Simulation summary

## Cl14 Cs2 La3 Y1 (P21/m, monoclinic)
r2SCAN+rVV10 results
heat of formation: -2.74 eV per atom

## Ag3 Cu1 Gd2 Mg2 (Pn-3m, cubic)
DFT (PBE) results
heat of formation: -0.25 eV per atom

## Mg1 Sr1 (Pm-3m, cubic)
DFT (r2SCAN) results
heat of formation: -0.05 eV per atom

## As1 Cs1 Cu2 (Fd-3m, cubic)
r2SCAN+rVV10 results
heat of formation: -0.04 eV per atom

## K2LiScH6 (Fm-3m)
DFT (PBE) results
heat of formation: -0.29 eV per atom

## SrCaS2 (P4/nmm)
r2SCAN+rVV10 results
heat of formation: -2.46 eV per atom

## Ba2 Cr1 F6 (P4/mbm, tetragonal)
DFT (r2SCAN) results
heat of formation: -3.60 eV per atom

## La2WO6 (Ccce)
DFT (PBE) results
heat of formation: -3.02 eV per atom
expt.: La2WO6 (phase not stated): formation enthalpy = -2807 kJ/mol, or -3.233 eV/atom

## V2SI2 (P-3m1)
r2SCAN+rVV10 results
heat of formation: -0.97 eV per atom

## Co1 Fe1 O3 (R3c, rhombohedral)
DFT (PBE) results
heat of formation: -1.11 eV per atom

## As1 Fe3 Mo2 (P63/mmc, hexagonal)
DFT (r2SCAN) results
heat of formation: -0.02 eV per atom

## LiPrW2O8 (P-1)
hybrid DFT (HSE06) results
heat of formation: -2.54 eV per atom